First-principles data

compound	space group	method	shear modulus (Hill average) [GPa]	Young's modulus (Hill average) [GPa]	Poisson's ratio (Hill average)	longitudinal speed of sound in a polycrystal [km/s]	transverse speed of sound in a polycrystal [km/s]
AgAuRb2S2	C2/m, No. 12	PBEsol	5.60	15.02	0.342	2.268	1.113